compound, symmetry, method, lowest optical phonon at the zone centre (negative if imaginary) [cm⁻¹]
AlBPSb, "Pm, no. 6", MACE-MPA-0 (machine-learned potential), 77.86